Simulation summary

* CoCuSe<sub>4</sub>Sn (#74), +2% biaxial strain in the (001) plane: HSE06 hybrid DFT longest Se–neighbour distance in the first coordination sphere 2.684 angstrom, ε<sub>zz</sub> (z normal to the (001) plane) -1.882 %
* Tl4CdHgSi2Se8 (P-42m): PET-OMat-S (machine-learned potential) V/N 28.7 Å^3/atom
* O<sub>6</sub>Sb<sub>2</sub>Sn (#15), -2.4% biaxial strain in the (001) plane: r2SCAN meta-GGA (remark: doubtful: two programs disagree under PBEsol) minimum distance from O to its nearest neighbors 1.890 angstrom
* C<sub>3</sub>Hf<sub>5</sub>NbTa (#156): r2SCAN-L (remark: doubtful: it includes the strain energy of another functional's geometry) formation enthalpy -0.48 eV atom⁻¹
* Si7C6Ge (R3m), at 1 GPa: GFN1-xTB (tight binding) N(E) within ~0.4 eV of E<sub>F</sub> 0.228 states/eV per atom
* Na<sub>3</sub>TaF<sub>8</sub> (sodium octafluorotantalate) (#15), +2% biaxial strain in the (100) plane: GGA-PBEsol (remark: doubtful) hole eff. mass (directional harmonic avg.) 9.284 m0
* AlB<sub>4</sub>Ga (#71): r2SCAN meta-GGA N(E) within ~0.2 eV of E<sub>F</sub> 0.125 states/eV per atom
* Nb<sub>7</sub>Ta (#71): GGA-PBEsol lowest ω<sub>opt</sub>(Γ) (< 0 if imaginary) 69.39 1/cm
* BrCl<sub>2</sub>IMn<sub>2</sub> (#8), spins 120° spiral: rev-vdW-DF2 maximum local spin moment 4.397 μ_B, ΔE vs. the calculation with initially parallel spins -21.73 meV per Mn atom
* BaN<sub>4</sub>Pb<sub>2</sub>SrZn<sub>2</sub> (#38): r2SCAN meta-GGA ρ 6.925 g/cm³, average distance from each atom to its closest neighbor 2.014 angstrom, unit-cell edge length a 5.727 angstrom, b 5.728 angstrom, c 12.08 angstrom, mean distance between the Pb site and its first-shell neighbors 2.665 angstrom
* Ni<sub>2</sub>Sb<sub>2</sub>Zr (#139): HSE06 hybrid DFT (remark: doubtful: it includes the strain energy of another functional's geometry) formation enthalpy -0.33 eV atom⁻¹
* OTi<sub>3</sub>Zr (#221): vdW-DF2 formation enthalpy -1.13 eV atom⁻¹